First-principles data

LuScSi2O7 (C2/m), random solid solution by HSE06 hybrid DFT -> calculated band gap with spin-orbit coupling 6.39 eV, calculated least direct gap 6.65 eV, calculated gap bowing 1.81 eV, bowing with spin-orbit coupling 1.99 eV